Calculated properties

Q: What does r2SCAN+U give for NaCoTaO4 in P4122?
A: The density is 6.43 g/cm³ and the energy above competing phases is 65 meV/atom.

Task: estimate the r2SCAN result for Fe6GaGe in P4/mmm, No. 123.
Answer: density 8.16 g/cm³, energy above competing phases 42 meV/atom, cohesive energy 4.40 eV/atom and states at Fermi level 0.51 per eV per atom

Q: What does r2SCAN give for VPO5 in Pmmn (no spin)?
A: The density is 2.82 g/cm³ and the cohesive energy is 5.43 eV/atom.

Task: estimate the r2SCAN+U result for Al2WO6 in P-31m.
Answer: density 6.62 g/cm³ and energy above competing phases 27 meV/atom

Q: What does r2SCAN give for ScGa3N4 in P3m1?
A: The density is 5.31 g/cm³, the energy above competing phases is 131 meV/atom and the cohesive energy is 4.87 eV/atom.

Q: What does r2SCAN give for W9C in C2/m, No. 12?
A: The density is 18.68 g/cm³, the energy above competing phases is 65 meV/atom, the cohesive energy is 7.90 eV/atom and the states at Fermi level is 0.36 per eV per atom.

Q: What does r2SCAN+U+rVV10 give for copper metasilicate in Pnma, No. 62?
A: The density is 4.54 g/cm³ and the energy above competing phases is 77 meV/atom.

Q: What does r2SCAN give for Fe6Zn in I4/mmm, No. 139?
A: The density is 7.92 g/cm³, the energy above competing phases is 21 meV/atom, the cohesive energy is 4.19 eV/atom and the states at Fermi level is 0.57 per eV per atom.

Task: estimate the r2SCAN result for Ba2GaO3 in Pc, No. 7.
Answer: density 5.54 g/cm³, energy above competing phases 29 meV/atom and cohesive energy 5.09 eV/atom

Task: estimate the r2SCAN result for KBa2Nb2MoO9 in P-3m1, No. 164.
Answer: density 6.10 g/cm³, energy above competing phases -8 meV/atom and cohesive energy 6.15 eV/atom

Q: What does r2SCAN give for FeCo2Pd in P4/mmm?
A: The density is 9.43 g/cm³, the energy above competing phases is 62 meV/atom, the cohesive energy is 4.62 eV/atom and the states at Fermi level is 0.59 per eV per atom.

Task: estimate the r2SCAN result for TiPt2 in P2_1/m, No. 11.
Answer: density 15.95 g/cm³, cohesive energy 6.29 eV/atom and states at Fermi level 0.317 per eV per atom